Simulation summary

formula & space group & method & calculated Eg (G0W0) [eV] & experiment \\
\hline
Si2Se3S & P21 & G0W0@r2SCAN & 4.16 & - \\
Mg5Zn7O12 & Pm & G0W0@r2SCAN & 4.42 & - \\
Lu2BiInS6 & C2/m & G0W0@r2SCAN & 2.84 & - \\
BiO(IO3) & Pca21 & G0W0@r2SCAN & 3.97 & optical gap 3.2 eV (powder, indirect, hydrothermal 24 h, 30 nm crystallites, diffuse reflectance Tauc plot) \\